DFT (PBEsol) predicts that RuCo6Ni (Pm) (-0.75% uniaxial strain along [001]) has a lattice constant a of 4.321 Å, a unit-cell edge length b of 2.482 Å, a lattice parameter c of 8.147 Å, a density of 9.900 g/cm3, an average nearest-neighbor distance ⟨dNN⟩ of 2.434 Å and a shortest bond length from Co to its first coordination sphere of 2.414 Å.
DFT (PBEsol) gives orthorhombic CoFe₂Ni (Pmmm) (+1% biaxial strain in the (100) plane) a lattice constant a of 2.463 Å, a unit-cell edge length b of 3.512 Å, a lattice parameter c of 5.045 Å, a density of 8.726 g/cm3, an average nearest-neighbor distance ⟨dNN⟩ of 2.463 Å and a shortest bond length from Ni to its first coordination sphere of 2.463 Å.
DFT (PBE) predicts that NiAs-type MnSb (+1% biaxial strain in the (0001) plane) has a lattice constant a of 4.134 Å, a lattice parameter c of 5.569 Å, a density of 7.121 g/cm3, an average nearest-neighbor distance ⟨dNN⟩ of 2.763 Å, a shortest bond length from Mn to its first coordination sphere of 2.763 Å and a first-shell Mn bond distance (max.) of 2.784 Å. Measurements on unstrained MnSb (NiAs type, P63/mmc) find a = 4.12, c = 5.78 Å (composition may deviate from nominal). Measurements on unstrained MnSb (P63/mmc) find a density of 6.9 g/cm³.
DFT (PBEsol) predicts that monoclinic CLi₄S₆Si (C2) has a lattice constant a of 11.80 Å, a unit-cell edge length b of 6.573 Å, a lattice parameter c of 7.087 Å, a density of 1.941 g/cm3, an average nearest-neighbor distance ⟨dNN⟩ of 2.077 Å and an angle between the a and c axes of the conventional cell of 126.0 deg.
rVV10 gives monoclinic Mo₂SSeTe₂ (Cm) a lattice constant a of 27.72 Å, a unit-cell edge length b of 3.439 Å, a lattice parameter c of 5.938 Å, a density of 6.669 g/cm3, an average nearest-neighbor distance ⟨dNN⟩ of 2.569 Å and an angle between the a and c axes of the conventional cell of 100.9 deg.
DFT (PBE) predicts that Ga2Al3P5 (I-4m2) (at 3 GPa) has a lattice constant a of 3.851 Å, a lattice parameter c of 27.17 Å, a density of 3.092 g/cm3, an average nearest-neighbor distance ⟨dNN⟩ of 2.355 Å, a shortest bond length from Al to its first coordination sphere of 2.354 Å and a first-shell Al bond distance (max.) of 2.357 Å.
DFT (PBE) predicts that V2Cd9Ga3 (P-3m1) has a lattice constant a of 6.026 Å and a lattice parameter c of 9.289 Å.
PBE+D3(BJ) gives Al2NP (P-6m2) (at 4 GPa) a lattice constant a of 3.640 Å, a lattice parameter c of 5.267 Å, a density of 2.719 g/cm3, an average nearest-neighbor distance ⟨dNN⟩ of 2.101 Å, a shortest bond length from P to its first coordination sphere of 2.101 Å and a first-shell P bond distance (max.) of 2.101 Å.